Computed values

## (101)-oriented alpha-cristobalite SiO₂ with a silanol number of 4.9 OH/nm2 (all single silanols), reaction O-H* + AlH3(NEtMe2) → O-AlH2(NEtMe2)* + H2 (first ligand exchange), A_cell = 1.63 nm²
HSE06-D3(BJ)//r²SCAN+rVV10 with a CCSD(T) cluster correction results
remark: not checked against measurements
reactant adsorption energy (negative if bound): -0.91 eV
net energy change from isolated reactants to isolated products: -2.26 eV
ΔE (separated reactants → adsorbed products, before desorption): -2.35 eV
energy cost of releasing the product molecule from the surface into the gas phase: 0.09 eV